Relaxed structures from a DFT study of SiMe3(NHSiMe3) adsorbed on amorphous HfO2 with 6.7 F per nm²

They can include metastable forms and reference structures, such as a clean host or a free molecule. Learned potentials proposed many of the starting structures, and made any amorphous part.

A slab (C6F8H25Hf28NO55Si2), relaxed in r2SCAN+rVV10 with the first 49 atoms held:
125
Lattice="11.0452 0 0 -0.3012 10.8186 0 0 0 37" pbc="T T F"
H 3.936 6.808 5
O 4.146 7.473 5.655
H 0.503 1.544 6.021
H 2.618 3.776 6.006
O 1.034 0.885 6.479
O 1.971 3.436 6.627
H 6.892 8.544 6.691
O 1.544 9.102 6.869
O 9.528 8.735 7.066
Hf 3.057 7.979 7.209
H 4.377 10.627 7.22
O 2.018 6.307 7.3
O 4.565 9.685 7.311
O 6.901 8.257 7.61
Hf -0.088 9.996 7.559
O 10.165 4.413 7.75
Hf 2.333 1.742 7.914
O 4.261 1.958 7.916
Hf 1.026 4.792 7.981
H 6.879 6.044 7.958
O 9.872 0.572 8.287
O 6.962 5.309 8.578
O 7.571 2.533 8.751
Hf 8.725 8.243 8.782
O 1.72 0.124 8.932
Hf 5.617 9.168 9.042
O 1.548 3.061 9.13
Hf 8.717 4.309 9.109
O 3.958 7.954 9.117
Hf 5.618 2.347 9.356
O 9.403 6.454 9.389
O 10.53 9.066 9.431
O 5.564 0.263 9.567
Hf 8.797 1.012 9.78
O 7.66 9.826 9.836
O 0.983 5.385 9.872
O 5.046 4.194 9.951
O 6.887 7.56 9.973
O 9.74 2.813 10.215
Hf 6.206 5.764 10.69
O 1.466 8.172 10.661
Hf 0.733 10.249 10.7
Hf -0.152 6.857 10.828
Hf 0.517 3.438 10.92
O 7.726 4.499 10.956
O 4.279 2.079 11.061
O 6.846 1.814 11.203
Hf 3.387 7.977 11.179
O 5.192 9.052 11.168
O 9.958 0.182 11.26
O 0.984 1.499 11.356
O 4.186 6.151 11.364
O 10.295 5.045 11.616
O 2.778 10.202 11.582
Hf 5.154 0.321 11.658
Hf 7.394 8.704 11.733
Hf 4.041 3.951 11.829
O 9.413 8.123 11.815
O 2.052 4.096 12.18
O 6.876 6.836 12.387
O 6.711 10.457 12.496
Hf 7.392 3.177 12.605
O 5.785 4.399 12.654
O 0.42 9.903 12.73
O 0.403 6.857 12.93
Hf 10.741 1.071 12.994
O -0.042 3.149 13.245
O 2.967 8.108 13.236
O 8.809 1.782 13.296
O 4.451 0.144 13.564
O 3.801 2.74 13.566
Hf 10.301 5.124 13.6
Hf 2.243 10.123 13.739
O 8.31 4.736 13.777
Hf 10.134 8.624 13.767
O 7.883 8.676 13.912
O 1.528 1.192 14.049
O 6.438 1.889 14.031
Hf 1.929 3.297 14.117
Hf 7.812 0.215 14.163
Hf 7.509 6.619 14.244
O 3.318 5.24 14.323
Hf 1.888 6.868 14.391
O 9.534 10.525 14.362
O 9.498 6.827 14.622
F 5.479 7.181 14.716
O 0.856 5.028 14.844
O 0.945 8.62 14.872
Hf 4.682 1.611 14.986
F 5.28 3.676 15.579
F 6.156 10.742 15.633
F 3.024 10.8 15.614
Hf 4.624 5.579 15.719
F 2.881 2.747 15.88
H 7.635 3.019 15.927
F 6.785 5.695 15.971
F 3.15 7.072 16.074
H 8.523 1.511 16.302
C 7.991 2.374 16.727
H 1.77 0.744 17.136
H 4.675 9.521 17.185
H 8.76 2.927 17.276
N 5.008 1.665 17.381
H 4.598 2.599 17.487
F 4.233 5.174 17.553
H 3.148 9.056 17.91
Si 6.702 1.862 17.997
H 7.028 10.293 17.97
C 2.138 1.011 18.124
C 4.061 9.63 18.079
H 1.952 2.075 18.288
Si 3.934 0.598 18.402
C 7.339 0.265 18.722
H 6.36 4.19 18.724
H 1.563 0.457 18.873
H 4.591 9.183 18.922
H 8.38 0.431 19.015
C 6.651 3.264 19.228
H 6.503 10.723 19.598
H 7.642 3.42 19.66
H 5.948 3.1 20.044
C 4.178 1.007 20.22
H 3.847 2.025 20.442
H 5.188 0.888 20.608
H 3.531 0.331 20.788

A slab (C6F8H25Hf28NO55Si2), relaxed in r2SCAN+rVV10 with the first 49 atoms held:
125
Lattice="11.0452 0 0 -0.3012 10.8186 0 0 0 37" pbc="T T F"
H 3.936 6.808 5
O 4.146 7.473 5.655
H 0.503 1.544 6.021
H 2.618 3.776 6.006
O 1.034 0.885 6.479
O 1.971 3.436 6.627
H 6.892 8.544 6.691
O 1.544 9.102 6.869
O 9.528 8.735 7.066
Hf 3.057 7.979 7.209
H 4.377 10.627 7.22
O 2.018 6.307 7.3
O 4.565 9.685 7.311
O 6.901 8.257 7.61
Hf -0.088 9.996 7.559
O 10.165 4.413 7.75
Hf 2.333 1.742 7.914
O 4.261 1.958 7.916
Hf 1.026 4.792 7.981
H 6.879 6.044 7.958
O 9.872 0.572 8.287
O 6.962 5.309 8.578
O 7.571 2.533 8.751
Hf 8.725 8.243 8.782
O 1.72 0.124 8.932
Hf 5.617 9.168 9.042
O 1.548 3.061 9.13
Hf 8.717 4.309 9.109
O 3.958 7.954 9.117
Hf 5.618 2.347 9.356
O 9.403 6.454 9.389
O 10.53 9.066 9.431
O 5.564 0.263 9.567
Hf 8.797 1.012 9.78
O 7.66 9.826 9.836
O 0.983 5.385 9.872
O 5.046 4.194 9.951
O 6.887 7.56 9.973
O 9.74 2.813 10.215
Hf 6.206 5.764 10.69
O 1.466 8.172 10.661
Hf 0.733 10.249 10.7
Hf -0.152 6.857 10.828
Hf 0.517 3.438 10.92
O 7.726 4.499 10.956
O 4.279 2.079 11.061
O 6.846 1.814 11.203
Hf 3.387 7.977 11.179
O 5.192 9.052 11.168
O 9.959 0.182 11.259
O 0.985 1.5 11.357
O 4.186 6.151 11.364
O 10.295 5.045 11.616
O 2.778 10.203 11.582
Hf 5.153 0.321 11.658
Hf 7.394 8.704 11.733
Hf 4.041 3.951 11.829
O 9.414 8.123 11.814
O 2.053 4.096 12.181
O 6.877 6.836 12.387
O 6.711 10.457 12.496
Hf 7.392 3.178 12.604
O 5.785 4.4 12.653
O 0.421 9.903 12.731
O 0.404 6.857 12.931
Hf 10.742 1.071 12.994
O -0.041 3.149 13.247
O 2.967 8.108 13.236
O 8.81 1.782 13.292
O 4.452 0.145 13.565
O 3.802 2.741 13.566
Hf 10.302 5.123 13.6
Hf 2.244 10.124 13.741
O 8.31 4.737 13.777
Hf 10.135 8.624 13.767
O 7.884 8.677 13.911
O 1.53 1.193 14.049
O 6.44 1.889 14.033
Hf 1.931 3.298 14.119
Hf 7.813 0.215 14.162
Hf 7.51 6.62 14.244
O 3.317 5.241 14.326
Hf 1.888 6.869 14.392
O 9.536 10.525 14.362
O 9.498 6.828 14.622
F 5.48 7.182 14.714
O 0.856 5.028 14.845
O 0.945 8.621 14.873
Hf 4.683 1.612 14.987
F 5.281 3.68 15.576
F 6.161 10.737 15.632
F 3.027 10.801 15.617
Hf 4.625 5.583 15.721
F 2.885 2.743 15.881
H 7.653 3.036 15.91
F 6.786 5.698 15.972
F 3.151 7.076 16.075
H 8.537 1.52 16.268
C 8.013 2.383 16.701
H 1.8 0.741 17.164
H 8.791 2.929 17.245
H 4.69 9.524 17.176
N 5.035 1.67 17.379
H 4.624 2.604 17.487
F 4.236 5.176 17.554
H 3.187 9.055 17.946
Si 6.733 1.875 17.982
H 7.053 10.305 17.962
C 2.175 1.013 18.147
C 4.101 9.635 18.087
H 1.991 2.078 18.307
Si 3.973 0.603 18.412
C 7.381 0.282 18.707
H 6.397 4.207 18.7
H 1.606 0.462 18.903
H 4.657 9.195 18.917
H 8.428 0.448 18.978
C 6.687 3.281 19.206
H 7.681 3.438 19.634
H 6.562 10.749 19.597
H 5.988 3.122 20.026
C 4.234 1.015 20.226
H 3.902 2.032 20.448
H 5.248 0.9 20.604
H 3.594 0.339 20.802

A slab (C6F8H25Hf28NO55Si2), relaxed in r2SCAN+rVV10 with the first 49 atoms held:
125
Lattice="11.0452 0 0 -0.3012 10.8186 0 0 0 37" pbc="T T F"
H 3.936 6.808 5
O 4.146 7.473 5.655
H 0.503 1.544 6.021
H 2.618 3.776 6.006
O 1.034 0.885 6.479
O 1.971 3.436 6.627
H 6.892 8.544 6.691
O 1.544 9.102 6.869
O 9.528 8.735 7.066
Hf 3.057 7.979 7.209
H 4.377 10.627 7.22
O 2.018 6.307 7.3
O 4.565 9.685 7.311
O 6.901 8.257 7.61
Hf -0.088 9.996 7.559
O 10.165 4.413 7.75
Hf 2.333 1.742 7.914
O 4.261 1.958 7.916
Hf 1.026 4.792 7.981
H 6.879 6.044 7.958
O 9.872 0.572 8.287
O 6.962 5.309 8.578
O 7.571 2.533 8.751
Hf 8.725 8.243 8.782
O 1.72 0.124 8.932
Hf 5.617 9.168 9.042
O 1.548 3.061 9.13
Hf 8.717 4.309 9.109
O 3.958 7.954 9.117
Hf 5.618 2.347 9.356
O 9.403 6.454 9.389
O 10.53 9.066 9.431
O 5.564 0.263 9.567
Hf 8.797 1.012 9.78
O 7.66 9.826 9.836
O 0.983 5.385 9.872
O 5.046 4.194 9.951
O 6.887 7.56 9.973
O 9.74 2.813 10.215
Hf 6.206 5.764 10.69
O 1.466 8.172 10.661
Hf 0.733 10.249 10.7
Hf -0.152 6.857 10.828
Hf 0.517 3.438 10.92
O 7.726 4.499 10.956
O 4.279 2.079 11.061
O 6.846 1.814 11.203
Hf 3.387 7.977 11.179
O 5.192 9.052 11.168
O 9.978 0.179 11.242
O 1.008 1.499 11.337
O 4.191 6.153 11.367
O 10.283 5.048 11.6
O 2.801 10.204 11.591
Hf 5.139 0.304 11.675
Hf 7.383 8.728 11.742
Hf 4.015 3.959 11.801
O 9.406 8.138 11.811
O 2.034 4.145 12.169
O 6.896 6.845 12.367
Hf 7.354 3.176 12.611
O 6.678 10.443 12.574
O 5.764 4.38 12.652
O 0.436 9.898 12.721
O 0.39 6.861 12.921
Hf 10.777 1.071 12.963
O -0.044 3.149 13.201
O 2.949 8.103 13.235
O 8.814 1.77 13.261
O 3.769 2.801 13.529
O 4.453 0.146 13.614
Hf 10.274 5.123 13.583
O 8.277 4.737 13.74
Hf 10.135 8.609 13.753
Hf 2.232 10.115 13.765
O 7.889 8.679 13.945
O 1.539 1.211 14.017
Hf 1.908 3.341 14.108
Hf 7.905 0.272 14.21
O 6.465 1.812 14.198
Hf 7.5 6.614 14.227
O 9.592 10.536 14.324
O 3.251 5.22 14.399
Hf 1.872 6.864 14.398
F 5.419 7.043 14.531
O 9.492 6.805 14.591
O 0.808 5.034 14.838
O 0.919 8.617 14.873
Hf 4.554 1.66 15.001
H 9.77 2.761 15.264
F 5.221 3.693 15.635
F 2.91 10.809 15.631
H 5.609 8.944 15.72
Hf 4.609 5.59 15.756
F 2.823 2.718 15.879
H 8.351 3.522 15.99
F 6.773 5.769 15.987
F 3.155 7.147 16.033
C 9.297 3.023 16.21
H 9.485 8.93 16.53
N 7.872 0.397 16.557
H 6.952 0.872 16.669
H 9.944 3.734 16.734
H 0.031 0.278 16.761
F 5.323 1.27 16.788
C 5.681 9.005 16.807
H 8.478 7.539 16.963
H 4.851 9.627 17.15
H 5.52 8.003 17.218
Si 9.032 1.564 17.333
C 8.761 8.552 17.254
Si 7.283 9.68 17.467
F 4.282 5.415 17.624
C 10.645 0.708 17.67
H 0.314 1.444 18.048
H 9.297 8.461 18.201
H 10.268 10.735 18.417
H 7.186 2.545 18.649
C 8.228 2.285 18.855
H 8.749 3.211 19.11
C 7.021 9.959 19.29
H 6.246 10.701 19.487
H 8.25 1.641 19.731
H 6.682 9.007 19.711
H 7.928 10.244 19.824

A slab (C6F8H25Hf28NO55Si2), relaxed in r2SCAN+rVV10 with the first 49 atoms held:
125
Lattice="11.0452 0 0 -0.3012 10.8186 0 0 0 37" pbc="T T F"
H 3.936 6.808 5
O 4.146 7.473 5.655
H 0.503 1.544 6.021
H 2.618 3.776 6.006
O 1.034 0.885 6.479
O 1.971 3.436 6.627
H 6.892 8.544 6.691
O 1.544 9.102 6.869
O 9.528 8.735 7.066
Hf 3.057 7.979 7.209
H 4.377 10.627 7.22
O 2.018 6.307 7.3
O 4.565 9.685 7.311
O 6.901 8.257 7.61
Hf -0.088 9.996 7.559
O 10.165 4.413 7.75
Hf 2.333 1.742 7.914
O 4.261 1.958 7.916
Hf 1.026 4.792 7.981
H 6.879 6.044 7.958
O 9.872 0.572 8.287
O 6.962 5.309 8.578
O 7.571 2.533 8.751
Hf 8.725 8.243 8.782
O 1.72 0.124 8.932
Hf 5.617 9.168 9.042
O 1.548 3.061 9.13
Hf 8.717 4.309 9.109
O 3.958 7.954 9.117
Hf 5.618 2.347 9.356
O 9.403 6.454 9.389
O 10.53 9.066 9.431
O 5.564 0.263 9.567
Hf 8.797 1.012 9.78
O 7.66 9.826 9.836
O 0.983 5.385 9.872
O 5.046 4.194 9.951
O 6.887 7.56 9.973
O 9.74 2.813 10.215
Hf 6.206 5.764 10.69
O 1.466 8.172 10.661
Hf 0.733 10.249 10.7
Hf -0.152 6.857 10.828
Hf 0.517 3.438 10.92
O 7.726 4.499 10.956
O 4.279 2.079 11.061
O 6.846 1.814 11.203
Hf 3.387 7.977 11.179
O 5.192 9.052 11.168
O 9.916 0.188 11.28
O 0.962 1.486 11.337
O 4.181 6.144 11.364
O 10.289 5.045 11.602
O 2.761 10.176 11.568
Hf 5.188 0.322 11.654
Hf 4.032 3.959 11.81
O 9.397 8.117 11.806
Hf 7.376 8.733 11.766
O 2.046 4.104 12.186
O 6.856 6.845 12.383
Hf 7.381 3.18 12.617
O 6.686 10.465 12.632
O 5.775 4.396 12.659
O 0.398 9.882 12.72
O 0.392 6.851 12.93
Hf 10.716 1.051 12.987
O -0.052 3.142 13.206
O 2.966 8.081 13.235
O 8.792 1.79 13.401
O 4.386 0.174 13.512
O 3.789 2.76 13.539
Hf 10.29 5.127 13.584
Hf 10.103 8.596 13.75
Hf 2.211 10.106 13.726
O 8.304 4.727 13.754
O 7.877 8.632 13.904
O 1.539 1.172 13.982
O 6.425 1.959 14.072
Hf 1.901 3.293 14.116
Hf 7.477 6.593 14.236
Hf 7.794 0.294 14.33
O 9.512 10.495 14.327
O 3.282 5.163 14.4
Hf 1.89 6.855 14.398
O 9.478 6.801 14.627
F 5.435 7.093 14.713
O 0.828 5.015 14.84
Hf 4.593 1.6 14.916
O 0.937 8.601 14.863
H 10.592 2.393 15.472
F 6.078 0.108 15.635
F 2.991 10.808 15.623
F 5.158 3.519 15.842
Hf 4.612 5.507 15.782
F 2.851 2.605 15.865
F 6.734 5.552 15.892
H 7.896 3.422 16.041
H 7.282 8.515 15.975
F 3.153 7.061 16.063
H 0.405 1.172 16.428
C 10.865 2.09 16.487
H 10.547 9.376 16.669
N 8.369 0.523 16.929
H 0.451 2.873 16.917
H 7.385 0.741 17.093
C 8.214 3.418 17.085
C 7.24 8.492 17.063
H 8.759 4.351 17.259
H 6.195 8.651 17.343
H 7.546 7.507 17.424
Si 9.293 1.962 17.461
H 7.31 3.454 17.698
F 4.272 5.348 17.651
C 10.149 9.37 17.685
Si 8.346 9.801 17.803
H 10.317 8.371 18.096
H -0.281 10.061 18.267
C 9.715 1.975 19.281
H 10.213 2.929 19.484
H 10.404 1.185 19.581
C 7.814 9.906 19.595
H 6.847 10.405 19.699
H 8.833 1.925 19.921
H 7.686 8.887 19.971
H 8.528 10.41 20.243
